BiNpRb₂Te₄ (space group P2/m); r2SCAN+rVV10; shortest Bi–Te bond length: 3.17 Å; shortest Np–Te bond length: 3.17 Å; shortest Rb–Te bond length: 3.63 Å
K4LiPa3S8 (space group R-3m); r2SCAN+rVV10; shortest Pa–S bond length: 2.75 Å; shortest Li–S bond length: 2.81 Å; shortest K–S bond length: 3.14 Å
AsBaO₆V (space group P312); r2SCAN; shortest As–O bond length: 1.84 Å; shortest V–O bond length: 1.87 Å; shortest Ba–O bond length: 2.69 Å
HfMgO₁₂S₃ (space group R3c); r2SCAN; shortest S–O bond length: 1.44 Å; shortest Mg–O bond length: 2.04 Å; shortest Hf–O bond length: 2.05 Å
Ca₃CoIn₃Sn₂ (space group P6̄2m); r2SCAN; shortest Co–In bond length: 2.73 Å; shortest Ca–Co bond length: 3.12 Å; shortest In–Sn bond length: 3.17 Å
MnSe₂Tl (space group R3̄m); r2SCAN; shortest Mn–Se bond length: 2.63 Å; shortest Tl–Se bond length: 3.22 Å
AuBa₃N (space group P2₁/m); r2SCAN+rVV10; shortest Ba–N bond length: 2.44 Å; shortest Ba–Au bond length: 3.33 Å
TiIr (space group P4/mmm); r2SCAN; shortest Ti–Ir bond length: 2.70 Å
lithium hexafluorotantalate (LiTaF₆) (space group R3̄); r2SCAN; shortest Ta–F bond length: 1.91 Å; shortest Li–F bond length: 2.01 Å
ZnGa2S4 (space group R-3m); r2SCAN+rVV10; shortest Ga–S bond length: 2.19 Å; shortest Zn–S bond length: 2.48 Å
Cl₆CuIrRb (space group C2); r2SCAN+rVV10; shortest Cu–Cl bond length: 2.33 Å; shortest Ir–Cl bond length: 2.33 Å; shortest Rb–Cl bond length: 3.22 Å
CuGaLaZn₂ (space group Imm2); r2SCAN; shortest Cu–Zn bond length: 2.46 Å; shortest Cu–Ga bond length: 2.48 Å; shortest La–Zn bond length: 3.24 Å